{"formula": "shcherbinaite (vanadia)", "case": "Sc substituting for vanadium, substitution level 1/8", "xc": "N12", "remark": "doubtful: it includes the strain energy of another functional's geometry", "substitution energy [eV]": 2.07}
{"formula": "Hf8CN5", "sg": "P1", "case": "O substituting for N (site 4 of 5), substitution level 1/10", "xc": "r2SCAN+rVV10", "substitution energy [eV]": -1.41}
{"formula": "cobalt zirconium silicide Co2ZrSi2", "sg": "I4/mmm", "case": "Pd substituting for Co, substitution level 1/10", "xc": "N12", "substitution energy [eV]": 0.55}
{"formula": "W2Mo2S7Te", "sg": "Pm", "case": "I substituting for Te, substitution level 1/4", "xc": "PET-OMat-S+D3(BJ) (machine-learned potential)", "substitution energy [eV]": 0.36}
{"formula": "In2AlBP4", "sg": "Amm2", "case": "Zn substituting for Al, substitution level 1/4", "xc": "HSE", "remark": "doubtful: it includes the strain energy of another functional's geometry", "substitution energy [eV]": 1.59}
{"formula": "stannite CZGS", "case": "Mo substituting for Cu, substitution level 1/10", "xc": "GGA-PBEsol", "substitution energy [eV]": 2.43}
{"formula": "iridium silicide Ir2Si", "sg": "Pnma", "case": "Sb substituting for Si, substitution level 1/8", "xc": "HSE", "substitution energy [eV]": 2.66}
{"formula": "NbIrZn intermetallic", "sg": "P-62m", "case": "Ga substituting for Zn, substitution level 1/9", "xc": "DFT-LDA", "remark": "doubtful: it includes the strain energy of another functional's geometry", "substitution energy [eV]": -0.68}
{"formula": "TlBC4N4 (thallium tetracyanoborate)", "sg": "C2/c", "case": "P substituting for C, substitution level 1/16", "xc": "PET-OMat-S (machine-learned potential)", "substitution energy [eV]": 1.57}
{"formula": "strontium lanthanum silicide SrLaSi4", "sg": "I-4m2", "case": "Ta substituting for Sr, substitution level 1/9", "xc": "r²SCAN", "substitution energy [eV]": 3.63}
{"formula": "PtPdCu6 intermetallic", "sg": "P4/mmm", "case": "Mn substituting for Pd, substitution level 1/4", "xc": "GGA-PBEsol", "substitution energy [eV]": 0.84}
{"formula": "Ca2Ag intermetallic", "sg": "I4/mmm", "case": "Li substituting for Ag, substitution level 1/9", "xc": "r²SCAN", "substitution energy [eV]": 0.63}
{"formula": "SnGe12Si3", "sg": "P3m1", "case": "Al substituting for Si (site 2 of 3), substitution level 1/9", "xc": "r2SCAN+rVV10", "remark": "doubtful: it includes the strain energy of another functional's geometry", "substitution energy [eV]": 0.14}
{"formula": "Cu2CdGeSTe3", "sg": "Cm", "case": "I substituting for Te (site 1 of 2), substitution level 1/12", "xc": "SevenNet-0 (machine-learned potential)", "substitution energy [eV]": -0.23}
{"formula": "barium tin oxide Ba3SnO", "sg": "Imma", "case": "S substituting for O, substitution level 1/6", "xc": "HSE", "substitution energy [eV]": 1.54}
{"formula": "HfZrSn intermetallic", "sg": "P31m", "case": "Ti substituting for Hf, substitution level 1/9", "xc": "rev-vdW-DF2", "remark": "doubtful: it includes the strain energy of another functional's geometry", "substitution energy [eV]": -0.02}
{"formula": "Heusler Co2MnGa", "sg": "Fm-3m", "case": "Fe substituting for Co, substitution level 1/16", "xc": "SevenNet-l3i5 (machine-learned potential)", "substitution energy [eV]": 0.50}
{"formula": "gallium aluminum nitride Ga3AlN4", "sg": "Fmm2", "case": "In substituting for Al, substitution level 1/4", "xc": "r2SCAN+D3(BJ)", "remark": "doubtful: it includes the strain energy of another functional's geometry", "substitution energy [eV]": 3.56}
{"formula": "hexagonal LiO", "sg": "P63/mmc", "case": "Pb substituting for Li (site 1 of 2), 1 in 36", "xc": "HSE", "remark": "doubtful: it includes the strain energy of another functional's geometry", "substitution energy [eV]": 6.80}
{"formula": "ZrCoNiSn", "sg": "F-43m", "case": "Fe substituting for Co, 1 in 8", "xc": "SevenNet-l3i5 (machine-learned potential)", "substitution energy [eV]": 0.18}
{"formula": "CdZnS2", "sg": "Pmm2", "case": "Se substituting for S (next to 4 Cd), 1 in 12", "xc": "PET-OMat-S (machine-learned potential)", "substitution energy [eV]": 0.19}
{"formula": "WPd4Au", "sg": "Pmmm", "case": "Li substituting for Pd (next to 4 Au, 7 Pd and 1 W), 1 in 24", "xc": "GGA-PBEsol", "substitution energy [eV]": -0.48}
{"formula": "barium niobium oxide Ba2Nb5O9", "sg": "P4/mmm", "case": "F substituting for O (site 4 of 4), substitution level 1/18", "xc": "HSE", "remark": "doubtful: it includes the strain energy of another functional's geometry", "substitution energy [eV]": 1.20}
{"formula": "zinc silicate-II", "case": "Be substituting for Zn, substitution level 1/8", "xc": "GGA-PBEsol", "substitution energy [eV]": -2.16}
{"formula": "magnesium scandium silver fluoride MgScAg2F7", "sg": "Imm2", "case": "O substituting for F (site 1 of 6), substitution level 1/28", "xc": "GGA-PBEsol", "substitution energy [eV]": 3.17}
{"formula": "gadolinium vanadium manganese oxide GdV4Mn3O12", "sg": "Im-3", "case": "Ni substituting for Mn, substitution level 1/6", "xc": "HSE", "remark": "doubtful: the cell isn't fully relaxed", "substitution energy [eV]": 2.39}
{"formula": "sodium cadmium germanide Na6CdGe2", "sg": "C2/m", "case": "In substituting for Cd, substitution level 1/4", "xc": "r²SCAN", "substitution energy [eV]": 0.18}
{"formula": "RhPCl2", "case": "As substituting for P in a sheet, substitution level 1/9", "xc": "GGA-PBEsol", "substitution energy [eV]": 0.69}
{"formula": "barium copper vanadium sulfide Ba2Cu3VS6", "sg": "C2/c", "case": "Cl substituting for S (4-fold site), substitution level 1/12", "xc": "r²SCAN", "substitution energy [eV]": 0.18}
{"formula": "MgMoRh2", "sg": "P4/mmm", "case": "Ca substituting for Mg, 1 in 8", "xc": "HSE", "substitution energy [eV]": 1.50}
{"formula": "Ga3AlTeSe3", "sg": "P3m1", "case": "Br substituting for Te (next to 3 Al), substitution level 1/6", "xc": "rVV10", "substitution energy [eV]": 0.06}
{"formula": "SnGeTe2", "sg": "C2", "case": "Bi substituting for Sn (site 2 of 3), substitution level 1/9", "xc": "r²SCAN", "remark": "doubtful", "substitution energy [eV]": 0.68}